First-principles data

We ran DFT-r2SCAN on a Ga atom (bonded to 4 O; 3.42 Å from the defect) at an O vacancy holding two H (charge 0; as two H on metals; the missing O was bonded to 2 In and 1 Ga; nearest metals Ga at 1.9 Å, In at 2.0 Å, In at 2.5 Å, Zn at 3.1 Å and Ga at 3.4 Å) in InGaZnO4 quenched into the amorphous state at 3 K ps⁻¹ (remark: such values missed their lab check; a learned potential made the glass; the sign means little, as η is near 1) and found that its NQCC C_Q for Ga-71 is -16.7 MHz and its electric-field-gradient (EFG) asymmetry η is 0.92.